Computed values

[PBEsol] orthorhombic CrMnSb₂ [Pnnm] (remark: doubtful: the average over energy may be far from the value at the Fermi level itself, and can even change the other way): spin polarisation in the vicinity of the Fermi level = -8.17 %
[PBE] L12 Ni3Fe [Pm-3m], (111) surface, 4.1 Å film: spin polarisation in the vicinity of the Fermi level = -66.59 %, highest spin moment of any atom = 2.929 μ_B